Computed values

Q: What does ωB97X-D3(BJ) give for gaseous SO2H2⁺ (doublet, cation of: dihydridodioxosulfur) (remark: the ion is at best metastable)?
A: The O–S–O angle is 124 °.